Calculations on tetragonal AgCuI$_2$ (P$\bar{4}$m2) with PET-MAD-S 1.6+D3(BJ) (machine-learned potential) (remark: doubtful: the cell and its end members may not have kept one structure) yield an alloy formation enthalpy from the F$\bar{4}$3m parent compounds CuI and AgI of 6.934 meV/atom.